DFT results

1. φ-AgIn2, Co at the Ag position, sublattice concentration 1/8: HISS (remark: doubtful: the k-mesh, or the interpolation on it, may be too coarse) density of electronic states g(E) within roughly 0.4 eV on either side of the Fermi level 0.324 states/eV per atom
2. orthorhombic TaNbFe2B2 (Amm2, orthorhombic), Ru at the Fe position (next to 1 B, 4 Fe, 1 Nb and 4 Ta), sublattice concentration 1/10: PBEsol density of electronic states g(E) within roughly 0.4 eV on either side of the Fermi level 0.434 states/eV per atom, spin polarization near EF -10.03 %, total spin moment per cell 18.51 μB, maximum local spin moment 2.222 μB
3. tetragonal Y2HfN3 (I4/mmm, tetragonal), Bi at the Y position, sublattice concentration 1/10: r²SCAN+D3(BJ)-ATM+SOC density of electronic states g(E) within roughly 0.4 eV on either side of the Fermi level 0.179 states/eV per atom
4. orthorhombic FePd6Au5 (Cmmm, orthorhombic): HSE06 density of electronic states g(E) within roughly 0.4 eV on either side of the Fermi level 0.321 states/eV per atom, spin polarization near EF -22.45 %, maximum local spin moment 3.870 μB
5. trigonal Nb4TeS7 (P3m1, trigonal): rev-vdW-DF2 density of electronic states g(E) within roughly 0.4 eV on either side of the Fermi level 0.537 states/eV per atom, excess enthalpy over a mechanical mixture of P-3m1 NbTe2 and P-3m1 NbS2 6.332 meV per atom
6. Sr8PtBi5 (I-4), neutral Bi vacancy (site 1 of 2), 28-atom cell: r2SCAN density of electronic states g(E) within roughly 0.4 eV on either side of the Fermi level 0.206 states/eV per atom
7. cubic Co4InSe8 (F-43m, cubic), neutral Se vacancy (4-fold site), calculated in a cell of 26 atoms: HSE06 density of electronic states g(E) within roughly 0.4 eV on either side of the Fermi level 0.322 states/eV per atom
8. YIr2 (P63/mmc), Ta substituting for Y, 8.33% Ta: LDA density of electronic states g(E) within roughly 0.4 eV on either side of the Fermi level 0.677 states/eV per atom
9. NbC (P63/mmc): HSEsol density of electronic states g(E) within roughly 0.4 eV on either side of the Fermi level 0.320 states/eV per atom
10. hexagonal NbFeB4 (P6/mmm, hexagonal): HSE06 density of electronic states g(E) within roughly 0.4 eV on either side of the Fermi level 0.232 states/eV per atom
11. L12 Ni3Ge (Pm-3m, cubic), Sb at the Ni position, doped with 8.33% antimony: OFR2 density of electronic states g(E) within roughly 0.4 eV on either side of the Fermi level 0.716 states/eV per atom
12. tetragonal Fe6CoGe (P4/mmm, tetragonal): r2SCAN density of electronic states g(E) within roughly 0.4 eV on either side of the Fermi level 0.533 states/eV per atom, spin polarization near EF -39.91 %, maximum local spin moment 2.802 μB
13. ε-nickel nitride, P at the N position, doped with 25% phosphorus: HSE06 density of electronic states g(E) within roughly 0.4 eV on either side of the Fermi level 0.351 states/eV per atom
14. B2 cobalt aluminide, Ge at the Al position, sublattice concentration 1/16: optB88-vdW density of electronic states g(E) within roughly 0.4 eV on either side of the Fermi level 0.571 states/eV per atom
15. orthorhombic Cu14ZnGe (Amm2, orthorhombic): HISS density of electronic states g(E) within roughly 0.4 eV on either side of the Fermi level 0.213 states/eV per atom
16. tetragonal Au2Cu2SnBi (I4mm, tetragonal): HSE12s density of electronic states g(E) within roughly 0.4 eV on either side of the Fermi level 0.295 states/eV per atom
17. cubic Mg2Pd6B (Fm-3m, cubic): TASK density of electronic states g(E) within roughly 0.4 eV on either side of the Fermi level 0.303 states/eV per atom
18. tetragonal MgScZr2C (P4/mmm, tetragonal), Mn at the Mg position, sublattice concentration 1/8: r2SCAN density of electronic states g(E) within roughly 0.4 eV on either side of the Fermi level 0.599 states/eV per atom, spin polarization near EF -2.91 %, total spin moment per cell 3.707 μB, maximum local spin moment 4.437 μB
19. Co3Ga2Ge (Cmmm): optPBE-vdW density of electronic states g(E) within roughly 0.4 eV on either side of the Fermi level 0.572 states/eV per atom, spin polarization near EF 17.27 %, maximum local spin moment 0.525 μB
20. PuH3 (P-3m1), Y substituting for Pu, 1 in 12: PBEsol density of electronic states g(E) within roughly 0.4 eV on either side of the Fermi level 1.045 states/eV per atom, spin polarization near EF 7.95 %, total spin moment per cell 5.025 μB, maximum local spin moment 3.981 μB
21. TaWSe2Te2 (P3m1), neutral Ta vacancy (next to 3 Se and 3 Te), 36-atom cell: r²SCAN+rVV10 density of electronic states g(E) within roughly 0.4 eV on either side of the Fermi level 0.331 states/eV per atom
22. orthorhombic HfPd (Cmcm, orthorhombic), Pt at the Pd position, sublattice concentration 1/12: HSE06 density of electronic states g(E) within roughly 0.4 eV on either side of the Fermi level 0.452 states/eV per atom
23. AuInSn (Cm): HISS density of electronic states g(E) within roughly 0.4 eV on either side of the Fermi level 0.298 states/eV per atom
24. tetragonal CoAg2Al2 (I4mm, tetragonal): HSE06 density of electronic states g(E) within roughly 0.4 eV on either side of the Fermi level 0.227 states/eV per atom, spin polarization near EF -21.41 %, maximum local spin moment 1.690 μB